DFT results

4H-silicon carbide (P6<sub>3</sub>mc), defect pair of a magnesium-for-silicon substitution and a silicon-on-carbon antisite defect, 4H polytype, charge -1, spin 1/2, on the quasi-cubic site of C and the quasi-cubic site of Si, about C3v symmetry by PBEsol on HSE06 geometries → combined contribution of all carbon atoms to the net spin magnetisation 0.36 electrons, combined contribution of all magnesium atoms to the net spin magnetisation 0.07 electrons, combined contribution of all silicon atoms to the net spin magnetisation 0.57 electrons
C (Fd-3m), Sn on C's site next to a vacancy of C, charge 0, spin 1, about D3d symmetry by PBEsol on HSE06 geometries → combined contribution of all carbon atoms to the net spin magnetisation 1.96 electrons, combined contribution of all tin atoms to the net spin magnetisation 0.04 electrons